DFT results

When Sr on Hf's site next to W on Hf's site in HfZrO4 [Pc] (polar orthorhombic phase, Hf and Zr in alternate (001) planes, charge +1, spin 1/2, about C1 symmetry, nucleus: Zr with 7 O at 2.02 to 2.33 Å, 2.1 Å from the atom with the most spin) is calculated with PBEsol on HSE06 geometries (remark: this charge is never the stable one), the quadrupole coupling eQVzz/h of ⁹¹Zr is -17.7 MHz and the net spin on the atom (in its Voronoi cell) is -0.009 electrons.
We ran rev-vdW-DF2 on the reaction SiH3Cl* → SiH2Cl* + H* on Si-terminated TaSi2(10-12) precovered with 11.8 Si per nm² (1.53 nm² cell) (remark: this method missed its lab check on clean surfaces' barriers) and found that its activation barrier from the adsorbed reactant is 0.54 eV, its reverse activation barrier from the separately adsorbed products is 1.60 eV and its energy of the transition state relative to the gas-phase reactant is 0.11 eV.
We ran rev-vdW-DF2 on the reaction Al(N(CH3)3)* → Al* + N(CH3)3* on Al/Ru-terminated RuAl(110) (remark: this method missed its lab check) and found that its activation barrier from the adsorbed reactant is 0.77 eV.
We ran HSE06 on r²SCAN geometries on an O atom (bonded to 2 In and 1 Ga; 1.74 Å from the defect) at interstitial H (charge -1; as a hydroxyl; nearest metals Ga at 2.4 Å, In at 2.4 Å, In at 2.5 Å, In at 2.7 Å and In at 3.5 Å) in non-crystalline In-Ga oxide of metal composition In:Ga = 3:1 (remark: such values missed their lab check; a learned potential made the glass; metals trap two of the electrons, and in HSE06 such forms are almost never as stable as charge +1; includes a lasting rearrangement of the glass) and found that its quadrupole coupling C_Q of ¹⁷O is 4.46 MHz.
When non-crystalline Ir65Ti35 (quenched from the melt) is calculated with GGA-PBEsol (remark: a learned potential made the glass), the shortest distance from Ti to the nearest Ti is 2.63 Å, the shortest distance from Ti to the nearest Ir is 2.35 Å and the shortest distance from Ir to the nearest Ir is 2.47 Å.
When the ligand transfer O* + POCl3 → O-POCl2* + Cl*, which hands Cl to a top Mo atom (originally bonded to 6 O) on bare α-MoO3(010) (1.29 nm² cell) is calculated with transition-state theory on rev-vdW-DF2//r²SCAN+rVV10 (remark: not checked against measurements; the slab may be too thin), the log10 of the rate of crossing the barrier in s⁻¹ (from the gas at 1 Torr, per free site, 150 °C) is -20.5, the log10 of the rate of crossing the barrier in s⁻¹ (from the gas at 1 Torr, per free site, 250 °C) is -16.6, the log10 of the rate of crossing the barrier in s⁻¹ (from the gas at 1 Torr, per free site, 350 °C) is -13.8, the log10 of the rate constant of crossing the barrier in s⁻¹ (from the adsorbed state, 150 °C) is -12.6, the log10 of the rate constant of crossing the barrier in s⁻¹ (from the adsorbed state, 250 °C) is -7.9 and the log10 of the rate constant of crossing the barrier in s⁻¹ (from the adsorbed state, 350 °C) is -4.8.
When the gas-phase protolysis Pt(CH3)(cod)F + HF → Pt(cod)F2 + CH4 (cod: 1,5-cyclooctadiene) is calculated with ωB97X-D3(BJ), the reaction entropy at 298 K and 1 bar is -13.6 J/(mol K) and the zero-point contribution to the reaction enthalpy is 4.2 kJ/mol.
We ran r²SCAN+rVV10 on rescaled r²SCAN geometries on the V_Si–I complex in Ni1 Si1 [Pnma] (remark: not checked against measurements; the lowest interstitial has a host atom off its site, which may take a high barrier to reach; the small cell strains the interstitial, raising its energy) and found that its log10 of the vacancies per host atom needed to trap half of the I (100 °C) is -61.3, its log10 of the vacancies per host atom needed to trap half of the I (400 °C) is -33.9 and its log10 of the vacancies per host atom needed to trap half of the I (800 °C) is -21.2.
We ran r²SCAN with half a core hole on an O atom (neighbours In at 2.08 Å (which has 5 O), In at 2.08 Å (5 O), In at 2.18 Å (6 O)) in non-crystalline In-Zn oxide of metal composition In:Zn = 2:1 (pristine structure from quench run 4, 1 eV line broadening, absolute energy scale set by the measured peak of ZnO) (remark: such values missed their lab check; a learned potential made the glass) and found that its onset of the O K-edge absorption (where the cross-section reaches 0.25 Mb) is 530.98 eV, its centroid of the O K-edge absorption (over 528 to 548 eV) is 538.45 eV, its peak energy of the O K-edge absorption (1st of 2 peaks) is 533.2 eV and its peak energy of the O K-edge absorption (2nd of 2 peaks) is 537.0 eV.
When a substrate-free ZrO2 film with a thickness of 6 cation layers, cut parallel to the (010) plane of the polar Pca21 crystal (c as the polar axis, adsorbate-free 2×1 supercell of area 54 Å² containing 2 La_Zr and 1 V_O, dopants in the first cation layer from the surface) is calculated with one-shot HSE06 on r²SCAN+rVV10 orbitals and geometries (remark: not checked against measurements; includes a lasting rearrangement of the host; the k-mesh can miss a band edge), the ionisation energy (face near the dopants) is 6.72 eV, the ionisation energy (far face) is 8.77 eV, the electron affinity (face near the dopants) is 1.42 eV, the electron affinity (far face) is 3.47 eV and the theoretical band gap (counting any surface states) is 5.29 eV.
We ran r²SCAN on HSE06 geometries on the calcium–germanium complex (Ca_{Al}–Ge_{Al}) in α-Al2O3 (charge +1, spin 1/2, about C1 symmetry, nucleus: Al with 6 O at 1.80 to 2.18 Å, 2.18 Å from the atom with the most spin) and found that its quadrupole coupling eQVzz/h of ²⁷Al is -6.75 MHz and its net spin on the atom (in its Voronoi cell) is -0.005 electrons.
When a recoiling F atom in AlF3 (α-AlF3 structure, bonded to 2 Al, 176-atom cell at 0 K, kicked along [-0.81 -0.19 1 0.1], 79° from pointing at a bonded neighbour, on a line that passes 0.8 Å from the F atom 3.3 Å ahead) is calculated with r²SCAN molecular dynamics (remark: not checked against measurements; may depend on the cell's size, as an interstitial ended nearer an image of its vacancy), the threshold displacement energy (for any lasting damage) is 34.2 eV and the threshold displacement energy (for a Frenkel pair, not necessarily of the struck atom) is 34.2 eV.
We ran RPBE on diffusion of the N self-interstitial along the (0001) twin boundary in WC-type TaN (remark: not checked against measurements) and found that its migration barrier (along [11-20]) is 2.06 eV, its migration barrier (along [-1100]) is 2.06 eV, its migration barrier in the easiest direction minus the bulk's is -0.36 eV and its migration barrier in the easiest direction minus the bulk's, plus the segregation energy is -0.23 eV.
When the reaction (MeCp)* → cyclo[C(CH3)CHCCHCH]* + H* on Al-terminated D023-ZrAl3(110) is calculated with r²SCAN+rVV10//rev-vdW-DF2 (remark: the same calculation in rev-vdW-DF2 missed its lab check), the activation barrier from the adsorbed reactant is 1.31 eV.
We ran harmonic transition-state theory on RPBE//rev-vdW-DF2 on the reaction CH3CHCH2* → CH2CHCH2* + H* on Al/Cu-terminated θ-CuAl2(101) (remark: the surface itself rearranges) and found that its log10 of the backward rate constant in s⁻¹ (300 °C, per site at unit coverages) is 8.7.
We ran RPBE//r²SCAN+rVV10 on the reaction Sn* + F* + HBr(g) → SnBr* + HF(g) at a top Sn atom (originally bonded to 6 F) on SnF4(001) facet (surface area of 1.65 nm² per cell) (remark: not checked against measurements) and found that its reaction energy of the ligand's uptake is -0.37 eV.
When the reaction BH2* → BH* + H* (decomposition of an adsorbed fragment; the group's H moves to a surface C atom that is bonded to its site) at the two atoms of one dimer (C-BH2 and bare C) on otherwise H-terminated diamond(001)-(2×1) surface (A = 1.01 nm² per surface cell) is calculated with RPBE//r²SCAN+rVV10 (remark: r2SCAN+rVV10 missed its lab check on barriers; the surface rearranged as it relaxed), the activation barrier is 1.10 eV.
When W(CO)6 adsorbed on 4H-SiC(0001), with one H on each top Si atom (coverage 1.02 per nm², intact) is calculated with r²SCAN+rVV10, the shortest nonbonded distance from adsorbate O to surface H is 2.78 Å.
When an ordered monolayer of the thiol C18H38S (R-SH → RS* + ½ H2, R = octadecyl) on bare Al(111) is calculated with BEEF-vdW on rev-vdW-DF2 geometries (remark: not checked against measurements; a thicker slab binds a little more weakly; a small difference, which magnifies errors), the reaction energy per added molecule (on going from 3.63 to 4.15 per nm², negative if favourable) is -0.9 eV and the reaction energy per added molecule (on going from 4.15 to 4.84 per nm², negative if favourable) is -0.6 eV.
When gaseous Ir(SiH2Cl)Cl4 is calculated with ωB97X-D3(BJ) (remark: a species has a lower, rearranged form), the dipole moment is 1.52 D.
When the reaction La-O + H2 → La-H + H-O of one molecule with one La-O bond in glassy LaAlO3 (at one 2.4 Å bond picked for a low transition state, with the attacked La bonded to 7 O, and the leaving O to 1 Al and 2 La at angles of 102° and 125° to the bond, at the transition state) is calculated with r²SCAN+rVV10 (remark: a learned potential made the glass), the distance from the attacked La to the leaving O is 3.10 Å, the distance from the attacked La to the molecule's attacking H is 2.54 Å, the distance from the molecule's attacking H to the transferred H is 0.84 Å and the distance from the leaving O to the transferred H is 1.49 Å.
When H2* + Cl* → HCl* + H* on an Si-terminated Mo5Si3(110) slab is calculated with optB88-vdW//rev-vdW-DF2 (remark: the same calculation in rev-vdW-DF2 missed its lab check), the activation barrier from the separately adsorbed reactants is 1.45 eV.
When the reaction 5 Ta(CH3)3Cl2(g) + 25/3 NH3(g) → Ta5N6(s) + 7/6 N2(g) + 15 CH4(g) + 10 HCl(g) is calculated with r²SCAN+rVV10//rev-vdW-DF2 (remark: this method missed its lab check, putting depositions too far uphill), the electronic reaction energy is -10.72 eV, the reaction free energy with each gas at 1 bar (200 °C) is -17.74 eV, the reaction free energy with each gas at 1 bar (300 °C) is -18.92 eV and the reaction free energy with each gas at 1 bar (400 °C) is -20.09 eV.
We ran r²SCAN molecular dynamics on one impact of a neutral 5 eV F atom on reconstructed F-terminated a-SiO2 surface (impacting along the normal, with in-plane distances of 0.56 Å from F (1.4 Å below the surface top) and 0.92 Å from Si (2.3 Å below the surface top), at 0 K) (remark: not checked against measurements; one trajectory, not a mean; a learned potential made the glass) and found that its relaxed depth of the F that stays (below the host's highest atom, negative above it) is 0.6 Å, its number of the slab's bonds left broken (between the atoms that remain, after relaxing) is 0.00 and its number of new bonds in the slab (between the atoms that remain, after relaxing) is 0.00.
When a freestanding 1.13-nm-thick (111)-oriented thin film of Pt [Fm-3m] (slab of 5 atomic layers, ordered F adlayer (7.5 atoms/nm²) on the top surface) is calculated with RPBE on rescaled PBEsol geometries (remark: not checked against measurements), the adsorption energy per F atom (against ½ F2, negative if bound, without zero-point energy) is -1.67 eV.
When the dissociation of adsorbed HI into adsorbed H and I on Mo(110) with 10.7 preadsorbed F atoms per nm² (in-plane cell area 1.12 nm²) is calculated with RPBE//rev-vdW-DF2 (remark: the layer has a lower arrangement that the search missed; the layer rearranges into a higher form than its reference, and a lower one may exist; any barrier to entering the layer is left out; the saddle is mainly another motion than the bond's breaking; the top lies below the separated reactants or products), the energy of the transition state relative to the gas-phase reactant is -0.09 eV.
We ran r²SCAN on vacancy-assisted iridium migration in Ru1 Ti1 [Pm-3m] (on the Ru sublattice, in a pair with one Ru vacancy) and found that its Bader charge of Ir (in the lowest state) is -2.09 e, its magnetic moment of Ir (in the lowest state) is 0 μB, its relaxation volume (in the lowest state) is -2.9 Å³, its shortest Ir-Ti distance (in the lowest state) is 2.65 Å and its shortest Ir-Ru distance (in the lowest state) is 3.06 Å.
We ran r²SCAN on one extra Ir atom in a BPSG network with three B and two P to every 14 Si (q = 0 e, averaged over the simulation cells) (remark: not checked against measurements; the glass is a bond-switching model) and found that its barrier to migrate 10 Å from its lowest site is 2.52 eV.
When S on Zn's site in zinc-blende ZnS [F-43m] (net spin 0 μB at charge 0 and 1 μB at charge -1) is calculated with DD-r²SCAN (remark: a lower electronic state was found; the carrier changes its orbital on the way; one vibration describes it poorly; from an extrapolated curve; such barriers missed their lab check, and real ones can be far lower), the classical capture barrier from the configuration-coordinate curves (electron capture at charge 0) is 0.06 eV.
When a surface O atom (bonded to Ru, and to W of the adsorbate; 0.9 Å above the adsorbate-free surface's top heavy atom) beside the adsorbed product of the step WF6 → WF5* + F* on Ru(0001), with a quarter layer of O in hcp hollows (2×2) (coverage 0.99 per nm²) is calculated with RPBE ΔSCF on r²SCAN+rVV10 geometries (remark: its lab check passed, but had no case like this; the product may have lower forms), the core-level O 1s binding energy (from the Fermi level, calibrated to one measured line) is 530.73 eV.
When γ-InSe (R3m) with 3.12 % of the Se atoms substituted by P, i.e. 5.3×10²⁰ P per cm³ (bulk vdW solid, neutral dopant array, 3-fold In-coordinated site in the lower half of the layer (z), undoped-host lattice parameters from r2SCAN+rVV10, site point group 3m, SOC off) is calculated with TASK on r²SCAN+rVV10 geometries (remark: not checked against measurements; another form is close in energy, and other methods may prefer it), the shift of the valence band edge on doping (aligned at the host's cores) is 0.139 eV, the spectral weight kept by the valence band edge is 90 %, the share of the valence band edge on P is 9.1 %, the shift of the conduction band edge on doping (aligned at the host's cores) is 0.054 eV, the spectral weight kept by the conduction band edge is 99 % and the share of the conduction band edge on P is 1.2 %.
When the gold–germanium complex (Au_{Si}–Ge_{Si}) in diamond cubic Si (charge +1, spin 1, about Cs symmetry, nucleus: Si with 3 Si at 2.34 to 2.37 Å and 1 Au at 2.43 Å, 2.43 Å from the atom with the most spin, mean of 2 alike) is calculated with DD-PBE0 on HSE06 geometries (remark: the ground state is unsure), the net spin on the atom (in its Voronoi cell) is 0.222 electrons.